DFT results

Within hybrid DFT (HSE06), interstitial N in rutile germanium oxide [No. 136] (Δμi = 0 for all elements, relative to the elemental phases) (remark: a lower state may be missing; not checked against measurements) is found to have a formation energy (EF = Eg/2) of 6.45 eV, a stable charge state q at midgap EF of 0.00 e, a defect formation energy at the valence band maximum (q = +1) of 4.73 eV, a defect formation energy at the valence band maximum (q = 0) of 6.45 eV and a defect formation energy at the valence band maximum (q = -1) of 9.48 eV.
Within r²SCAN with HSE06 band edges, As incorporated on the O sublattice in cuprite (dicopper oxide) (Δμi = 0 for all elements, relative to the elemental phases) (remark: not converged with the cell's size; not checked against measurements) is found to have a formation energy (EF = Eg/2) of 3.13 eV and a stable charge state q at midgap EF of 0.00 e.
Within hybrid DFT (HSE06), interstitial B in orthorhombic hafnium dioxide [No. 29] (Δμi = 0 for all elements, relative to the elemental phases) (remark: a lower state may be missing; not checked against measurements) is found to have a formation energy (EF = Eg/2) of 0.93 eV, a stable charge state q at midgap EF of 3 e, a defect formation energy at the valence band maximum (q = +3) of -8.18 eV, a defect formation energy at the valence band maximum (q = +1) of 0.27 eV and a defect formation energy at the valence band maximum (q = -1) of 8.91 eV.
Al on Zr's site in ZrSiO4 [I41/amd] (with the pure elements as reservoirs) was studied in rev-vdW-DF2 with HSE06 band edges (remark: not checked against measurements), where its formation energy (EF = Eg/2) equals 3.86 eV and its stable charge state q at midgap EF equals -1 e.
Interstitial P in cubic boron monoarsenide (Δμi = 0 for all elements, relative to the elemental phases) was studied in rev-vdW-DF2 with HSE06 band edges (remark: a lower state may be missing; not converged with the cell's size; not checked against measurements), where its formation energy (EF = Eg/2) equals 6.54 eV and its stable charge state q at midgap EF equals -1 e.
Y incorporated on the Si sublattice in α-trisilicon tetranitride (Wyckoff position 6c, 4-fold coordinated by N, mean distance 1.74 Å, elemental reservoirs) was studied in hybrid DFT (HSE06) (remark: a hybrid suits this metal reservoir poorly; not checked against measurements), where its formation energy (EF = Eg/2) equals 1.41 eV, its stable charge state q at midgap EF equals -1 e, its defect formation energy at the valence band maximum (q = +2) equals 2.34 eV, its defect formation energy at the valence band maximum (q = +1) equals 2.64 eV, its defect formation energy at the valence band maximum (q = 0) equals 3.00 eV and its defect formation energy at the valence band maximum (q = -1) equals 4.47 eV.
Cr incorporated on the Zr sublattice in tetragonal zirconium oxide (dopant-favourable growth limit, (Δμ_Cr, Δμ_Zr) = (-4.49, -8.96) eV with respect to the elements) was studied in r²SCAN with HSE06 band edges (remark: not checked against measurements), where its formation energy (EF = Eg/2) equals 1.12 eV.
Interstitial Ag in diamond cubic elemental silicon [No. 227] (Δμi = 0 for all elements, relative to the elemental phases) was studied in hybrid DFT (HSE06) (remark: a lower state may be missing; not checked against measurements), where its formation energy (EF = Eg/2) equals 2.40 eV, its stable charge state q at midgap EF equals 1 e and its defect formation energy at the valence band maximum (q = +1) equals 1.83 eV.